Calculated properties

tetragonal Sn6Ru4Ce in I-42m, (001) surface, 4.9 Å film by DFT-HSE06 => surface energy 1.6 J m-2
monoclinic BiOsSe in P21/c, (010) surface, 6.4 Å film by WC (remark: doubtful: it includes the strain energy of another functional's geometry) => surface energy 1.0 J m-2
cubic ZnAuPd2 in Fm-3m, (110) surface, 11.0 Å film by DFT-PBEsol => surface energy 1.4 J m-2
tetragonal Al2CuNi3 in P4/mmm, (110) surface, 6.1 Å film by DFT-r2SCAN => surface energy 1.8 J m-2
tetragonal AuNiTi2 in P4mm, (110) surface, 4.5 Å film by DFT-HSE06 (remark: doubtful: it includes the strain energy of another functional's geometry) => surface energy 1.7 J m-2
tetragonal NiThSi in I41md, (110) surface, 10.0 Å film by DFT-r2SCAN => surface energy 1.6 J m-2
tetragonal RhCaSi in P4/nmm, (100) surface, 14.3 Å film by DFT-r2SCAN => surface energy 1.2 J m-2
cubic ZnCoY2 in Fm-3m, (110) surface, 12.0 Å film by DFT (LDA) (remark: doubtful: it includes the strain energy of another functional's geometry) => surface energy 1.3 J m-2
Zr5TiZn4 in P4/mmm, (110) surface, 6.9 Å film by PET-OMAD-S (machine-learned potential) => surface energy 1.7 J m-2
trigonal AuNiBa6 in P-31c, (10-10) surface, 13.3 Å film by DFT-PBEsol => surface energy 0.4 J m-2
orthorhombic HgBeS2 in Pna21, (100) surface, 6.4 Å film by MACE-MPA-0 (machine-learned potential) => surface energy 0.3 J m-2
hexagonal SnHf4C2Se in P-6m2, (11-20) surface, 6.7 Å film by PET-OMat-S (machine-learned potential) => surface energy 2.0 J m-2
monoclinic ordered RbCl0.8I0.2 in C2/m, (100) surface, 20.5 Å film by PET-OMat-S (machine-learned potential) => surface energy 0.2 J m-2
NiGeO3 in R-3, (11-20) surface, 4.9 Å film by DFT-r2SCAN => surface energy 1.6 J m-2
monoclinic AlGa4InSb6 in Cm, (010) surface, 6.5 Å film by DFT-PBEsol => surface energy 0.5 J m-2
trigonal Pb2SrTe3 in P-3m1, (10-10) surface, 11.9 Å film by SOGGA => surface energy 0.6 J m-2
orthorhombic AlYN2 in Pna21, (010) surface, 7.0 Å film by PET-OMat-S (machine-learned potential) => surface energy 1.4 J m-2
tetragonal AgCoHf4 in P4/mmm, (101) surface, 9.1 Å film by DFT-PBEsol => surface energy 2.2 J m-2
monoclinic ReSrO3 in C2/m, (001) surface, 12.5 Å film by DFT-PBEsol => surface energy 1.1 J m-2
monoclinic ordered K0.5Na0.5TlO in Cm, (010) surface, 3.5 Å film by SevenNet-l3i5 (machine-learned potential) => surface energy 0.2 J m-2
tetragonal TiWO4 in I41md, (110) surface, 11.9 Å film by DFT-r2SCAN => surface energy 1.0 J m-2
cubic IrSr2 in Fm-3m, (110) surface, 12.6 Å film by DFT-HSE06 (remark: doubtful: it includes the strain energy of another functional's geometry) => surface energy 0.6 J m-2
BaAu2SnS4 in I222, (010) surface, 7.7 Å film by DFT-r2SCAN => surface energy 0.1 J m-2
tetragonal CuPd2Sc in I4/mmm, (100) surface, 10.1 Å film by DFT-PBEsol => surface energy 1.8 J m-2